Formula & Symmetry & System & Method & Electronic density of states near the Fermi level (within about 0.2 eV) [states/eV per atom] \\
\hline
La$_3$Ag$_2$Zn & P4/mmm & (110) surface, 10.6 Å thick layer & vdW-DF2 & 1.198 \\